wurtzite CoO(0001) with 5.7 bridging OH per nm² (a model of cobalt's native oxide) versus amorphous SiO2 with 4.1 OH per nm², initial uptake of tricarbonyl(trimethylenemethane)ruthenium after the inhibitor acetylacetone (enol) (100 Pa; a full layer wherever it stays), precursor at 10 Pa / transition-state theory on rev-vdW-DF2//r2SCAN+rVV10 (no better than guessing on published processes) (remark: this method missed its lab check on sticking probabilities; first steps on ideal surfaces, not a film's selectivity; one patch of a glass that a learned potential made; the limits are for a further step that takes 1 s or no time; the reference surface relaxed to a lower form; the slab has a lower form; this approach missed its lab check on selectivity; this method nearly closes the oxide's gap; uptake on oxidised Co is rough) / lower limit of log10 of the uptake rate on oxidised Co over that on SiO2 (250 °C): -14.4 / upper limit of log10 of the uptake rate on oxidised Co over that on SiO2 (250 °C): -12.0